compound, symmetry, case, experiment, method, remark, result
Ge3Rh5, "Pbam, No. 55", -, -, r2SCAN meta-GGA, -, bulk modulus 183 GPa
In2S2Se2Sr, "F222, No. 22", -, -, r2SCAN+rVV10, -, volume 27.3 Å³/atom
Fe2O3, I41/amd, -, Fe2O3 (γ (maghemite)): saturation moment per atom = 0.478 μB (0 K), r2SCAN+U, -, magnetic moment 0.00 μB/atom
CdGeN2, "Pna21, No. 33", -, -, r2SCANh, -, volume 13.0 Å³/atom
Ge3Si4Sr, "R-3m, No. 166", -, -, r2SCAN meta-GGA, -, magnetic moment 0.00 μB/atom
SrMgH4, Cmc21, -, -, r2SCAN+rVV10, -, formation energy -0.51 eV/atom
B4O8Si, "Pba2, No. 32", -, -, r2SCAN meta-GGA, -, formation energy -2.60 eV/atom
BaLaMgO6Ta, "C2/m, No. 12", -, -, r2SCAN meta-GGA, -, magnetic moment 0.00 μB/atom
Na3F2, R-3m, -, -, r2SCAN meta-GGA, -, magnetic moment 0.00 μB/atom
AlCuSe4Zn2 (110) surface, "I-42m, No. 121", -, -, r2SCAN meta-GGA, -, surface energy 0.47 J/m2
ErCoB4, Pbam, -, -, r2SCAN meta-GGA, 4f moments left out, magnetic moment 0.00 μB/atom
Ru2Os4Ir, P63/mmc, "gap: HSE06, wavelength: 365, period: 100, width: 30, height: 75", -, "r2SCAN, with independent particles", -, film's refractive index n at 365 nm 3.29; film's extinction coefficient k at 365 nm 4.52
Ag3NaO6Si2, "Pca21, No. 29", temperature: 300, -, Boltzmann equation in r2SCAN+rVV10, -, "mean lattice thermal conductivity at 300 K by the Boltzmann equation in r2SCAN 1.12 W/(m K); lattice thermal conductivity in its worst direction at 300 K by the Boltzmann equation in r2SCAN 0.84 W/(m K); ratio of the best direction's lattice thermal conductivity to the worst's at 300 K by the Boltzmann equation in r2SCAN 1.85; mean width of the phonons, as a share of their frequency, in r2SCAN with dispersion forces at 300 K 5.0 %; share of the lattice thermal conductivity that is tunnelling between modes in r2SCAN with dispersion forces at 300 K 50 %"
BaGaO3, "Cmcm, No. 63", -, -, r2SCAN meta-GGA, -, formation energy -2.16 eV/atom
K4NaCaNi6O12, P1, -, -, r2SCAN+U, the magnetic order is undecided, magnetic moment 0.04 μB/atom
wolframite-type FeMoO4, "P2/c, No. 13", -, -, r2SCAN+U, -, volume 10.8 Å³/atom
La3Mn4Sn4Sr, "P4mm, No. 99", -, -, r2SCAN meta-GGA, -, largest atomic moment 4.18 μB; magnetisation 0.00 T; size of the spin polarisation at Fermi level 0.00 %; lead of parallel spins over the best other order -87 meV per magnetic atom
Mn3Co3Ge2As, P-62m, (20-21) surface, -, r2SCAN meta-GGA, -, surface energy 1.37 J/m2
N2O14S3Si, "P321, No. 150", -, -, rev-vdW-DF2, -, formation energy -1.11 eV/atom
AlCuGeN4Si, "Pc, No. 7", -, -, HSE06 hybrid DFT, -, theoretical band gap 3.12 eV
Cu2TiO3, Pmmn, -, -, "r2SCAN+U, of the electrons alone, at long wavelengths", -, birefringence 0.106; refractive index 2.801
LiO3Ti2, "P4/mmm, No. 123", -, -, r2SCAN meta-GGA, -, formation energy -2.66 eV/atom
Ba5O12SrTe2, "I41/a, No. 88", -, -, r2SCAN+rVV10, -, formation energy -2.59 eV/atom
KTiO(NO3)3, P21, -, -, r2SCAN+rVV10, -, formation energy -1.15 eV/atom